Simulation summary

| Compound | Space group | Functional | E<sub>form</sub> [eV atom⁻¹] |
|---|---|---|---|
| Ti<sub>9</sub>O | C2/m, No. 12 | DFT (PBE) | -0.55 |
| MnO(OH)<sub>2</sub> | C2/m, No. 12 | r2SCAN+U | -1.40 |
| K3Cu2Mn2F12 | P2 | r2SCAN+U | -2.67 |
| Li<sub>7</sub>Cu<sub>2</sub>Cl<sub>11</sub> | P-1, No. 2 | DFT (r2SCAN) | -1.63 |